Simulation summary

At the HSE06 on r2SCAN geometries level, a Zn atom (neighbours O at 1.95, 1.98, 1.98 and 1.98 Å; nearest metal Zn at 2.96 Å; 3.92 Å from the defect) at an O vacancy (charge +1; the missing O was bonded to 2 Ga and 1 Zn; nearest metals Ga at 1.7 Å, Ga at 1.8 Å, Zn at 2.1 Å, Zn at 3.1 Å and Ga at 3.3 Å) in amorphous Ga-Zn-O with Ga:Zn = 2:1 (remark: a learned potential made the glass; this form is never the stable one in HSE06) shows a s-projected atomic spin population (PAW sphere) of 0.004 electrons, a p-projected spin density integrated over the atomic PAW sphere of 0.003 electrons and a l = 2 spin population in the atom's PAW augmentation sphere of 0.001 electrons.